DFT results

* ZrTi6Sn3Si [R3m]: OFR2 energy of formation -0.5 eV per atom
* Pd$_3$Ge(010) slab [Pnma, No. 62], 7.8 Å film: DFT-PBEsol surface energy 1.9 J/m²
* Sr$_4$Pt$_2$Au [R$\bar{3}$m, No. 166]: DFT-PBEsol volume 28 Å³ per atom
* TiNb2Mo [Fm-3m], W substituting for Nb, 1 in 32: DFT-PBEsol substitution energy -0.1 eV
* Mg$_2$Sc$_6$N [Fm$\bar{3}$m, No. 225], neutral $\mathrm{Sc_{i}}$ defect, 36-atom cell, from the pure elements: SevenNet-0 (machine-learned potential) defect formation energy 1.7 eV
* Ti$_6$CoCu(100) slab [I4/mmm, No. 139], 6.3 Å film: DFT-r2SCAN work function 4.0 eV
* tetragonal diiron boride, $\mathrm{Al_{B}}$ defect, 1 in 8: mBEEF density of states within about 0.4 eV of the Fermi level 0.480 states/eV per atom, spin polarisation near the Fermi level -46.74 %, largest spin moment on one atom 2.527 μB
* Ti$_4$MoRu$_3$ [P4/mmm, No. 123], neutral $\mathrm{Va_{Mo}}$ defect, 32-atom cell: DFT-HSE06 density of states within about 0.4 eV of the Fermi level 0.385 states/eV per atom